DFT results

An O atom (bonded to 1 In, 1 Ga and 1 Zn; 2.64 Å from the defect) at an O vacancy holding one H (charge +1; as H on metal; the missing O was bonded to 1 In, 2 Ga and 1 Zn; nearest metals Ga at 1.9 Å, Zn at 2.1 Å, In at 2.3 Å, Ga at 2.5 Å and Ga at 2.9 Å) in amorphous form of InGaZnO4 was studied in r²SCAN (remark: not checked against measurements; a learned potential made the glass; without the cell's charged background, about 0.2 eV higher per unit of positive charge; with the core hole its sign may differ), where its initial-state O 1s binding-energy shift (relative to its element's mean in the defect-free film) equals -0.17 eV and its initial-state O 1s binding-energy shift (relative to the same atom without the defect) equals 0.10 eV.